Simulation summary

PBEsol on HSE06 geometries run on beta-gallium(III) oxide (space group #12), Re_{Ga}, charge +1, spin 3/2, on the Ga site with 6 O at a mean 2.00 Å, about Cs symmetry, nucleus: Re with 6 O at 2.00 to 2.06 Å, part of the defect and with the most spin (remark: transition-metal guests' couplings missed their lab check; the orbital term is left out, and may be large) finished: anisotropic ¹⁸⁷Re hyperfine constant b (A∥ = a + 2b) = 8.77 MHz
RPBE run on Pd at the Σ11 (113)[1-10] symmetric tilt grain boundary in fcc Ir, one solute atom per 0.86 nm² (remark: the same calculation in r2SCAN missed its lab check) finished: impurity segregation energy from substitutional solution in bulk iridium, energetically most favourable site (negative if bound) = -0.23 eV
r2SCAN run on gallium arsenide, (Si_{As}–V_{Ga}) defect complex, total magnetic moment 0 μB for q = -2 and 1 μB for q = -3 (remark: the pair isn't bound at some charges; such values missed their lab check) finished: emission linewidth at 0 K for hole capture by the -3 charge state = 0.10 eV
HSE06 ΔSCF on r²SCAN geometries run on amorphous In-Ga oxide (In:Ga = 1:1), O atom (neighbours In at 2.05 Å (which has 4 O), In at 2.28 Å (6 O), In at 2.29 Å (6 O), In at 2.56 Å (7 O); 3.61 Å from the defect) at an O vacancy holding two H (charge 0; as two H on metals; the missing O was bonded to 3 In and 1 Ga; nearest metals In at 1.9 Å, In at 2.1 Å, Ga at 2.4 Å, In at 2.5 Å and In at 3.9 Å) (remark: not checked against measurements; a learned potential made the glass) finished: O 1s core-level binding energy shift relative to the O average in the defect-free film = -0.43 eV
RPBE on rescaled r²SCAN geometries run on cobalt disilicide (space group #225), decohesion at a (111) layer of boron atoms substituting for silicon, fluorite prototype, 2.05 B/nm² or 1 per 4 primitive cells in the plane, uncharged cell, cleavage between planes with d = 1.53 Å, Si outermost on both fracture surfaces (remark: not checked against measurements) finished: segregation energy per B atom from the bulk to the relaxed fracture surface (negative for an embrittler) = -0.43 eV, relative change in relaxed cleavage energy compared with the pristine crystal = -5.2 %, ideal work of separation to form two relaxed surfaces = 2.49 J/m2
r2SCAN run on Ru2Al3 intermetallic (space group #139), Rh solute, Δμ_i ≤ 0 and vacancy E_f ≥ 0 as the only bounds on the rich limits, no limits from other compounds (remark: this method missed its lab check; this route is in doubt) finished: Q (V_Ru mechanism, equilibrium, Ru-rich, from the most stable site) = 5.80 eV, Ru-rich equilibrium activation enthalpy of diffusion via V_Al, with its most stable site as the zero of energy = 4.21 eV, Al-rich equilibrium activation enthalpy of diffusion via V_Ru, with its most stable site as the zero of energy = 3.89 eV, Q (V_Al mechanism, equilibrium, Al-rich, from the most stable site) = 8.67 eV
DD-r²SCAN run on cubic scandia, (F_{O}–N_{O}) defect complex, most stable geometry for each charge state (remark: the supercell may bias an open shell's anisotropy; not checked against measurements) finished: (dE_f/dε_∥)_min over orientations, (001) biaxial strain, tension positive, q = -1, E_F = E_VBM = -99 meV/%, max. slope of formation energy vs. (001) biaxial tensile strain across orientational variants of the defect, q = -1, E_F = VBM = -75 meV/%, lowest slope of formation energy vs. tensile strain among defect orientations, uniaxial stress along [110], charge -1, Fermi level at the valence band maximum = -49 meV/%, maximum strain derivative of the defect formation energy over orientations, uniaxial tension along [110], charge state -1, Fermi level at the VBM = -9 meV/%
r²SCAN-D4/SMD//B3LYP-D4 run on oxidation of the Ge-Si bond in the SiGe cluster model Ge(OH)3-SiH3 by aqueous peracetic acid, 3 extra explicit H2O, [etchant] = 1 M, multistep oxidation pathway (remark: this method missed its lab check; ωB97M-V's barriers for Ge and SiGe are far above those from measured etch rates) finished: largest free energy barrier at 25 °C measured from the reactants or any preceding minimum = 49.4 kJ mol⁻¹, per-bond log10 TST rate (rate in s⁻¹) for 1 M etchant at T = 25 °C = 4.1